Computed values

[HSE06] MgSnBr6, sheet: electron affinity = 5.1 eV
[LDA] HfTe2I2, sheet: electron affinity = 4.4 eV
[HSE06@PBE] CdPb5O6, sheet, +1% uniaxial strain in its plane, at right angles to a shortest lattice vector (remark: doubtful): electron affinity = 2.1 eV
[PBE] Bi2InSbTe6, sheet (remark: doubtful): electron affinity = 4.9 eV
[PBE] GeSSe, sheet, on the lattice of SnSSe (remark: doubtful): electron affinity = 6.2 eV
[rSCAN] GaSbSe2Te, sheet, biaxial in-plane strain ε = +1.5% (remark: doubtful): electron affinity = 5.3 eV
[revPBE] BiSbTe3, sheet: electron affinity = 4.3 eV
[rSCAN] platinum disulphide (PtS2), sheet: electron affinity = 4.7 eV
[LDA] diantimony tritelluride (Sb2Te3), sheet, biaxial in-plane strain ε = -1%: electron affinity = 4.3 eV
[r2SCAN] thallium monoiodide (TlI), sheet, biaxial in-plane strain ε = +1%: electron affinity = 2.3 eV
[vdW-DF-cx] ordered WS1.5Se0.5, sheet, +4% uniaxial strain along the shortest lattice vector, other dimensions fixed (remark: doubtful): electron affinity = 3.9 eV
[PBEsol] ordered In0.5Ga0.5Se, sheet, keeping the InGaS2 lattice (remark: doubtful): electron affinity = 3.6 eV
[PBEsol] ordered Hf0.8Ti0.2Se2, sheet, biaxial in-plane strain ε = +1%: electron affinity = 5.3 eV
[PBEsol] ordered Hf0.5Zr0.5PI0.5Cl0.5, sheet: electron affinity = 4.5 eV
[r2SCAN] InSbSe3, sheet (remark: doubtful): electron affinity = 5.1 eV
[HSE06@PBE] GaAsP2, sheet, +1.5% uniaxial strain along a shortest lattice vector (remark: doubtful): electron affinity = 5.0 eV